Crystal & Space group & Theory & Result \\
\hline
FeNi2Zn & I4/mmm & r2SCAN & mean Bader basin volume V_Bader of Fe 10.8 Å³; mean Bader basin volume V_Bader of Ni 12.0 Å³; mean Bader basin volume V_Bader of Zn 11.1 Å³ \\
YHfIr & Pnma & r2SCAN & mean Bader basin volume V_Bader of Y 16.0 Å³; mean Bader basin volume V_Bader of Hf 16.2 Å³; mean Bader basin volume V_Bader of Ir 33.9 Å³ \\
Sr3GaN3 & Pnma & r2SCAN & mean Bader basin volume V_Bader of Sr 17.8 Å³; mean Bader basin volume V_Bader of Ga 11.3 Å³; mean Bader basin volume V_Bader of N 18.4 Å³ \\
NbRuAs & F-43m & r2SCAN & mean Bader basin volume V_Bader of Nb 14.5 Å³; mean Bader basin volume V_Bader of Ru 18.1 Å³; mean Bader basin volume V_Bader of As 19.6 Å³ \\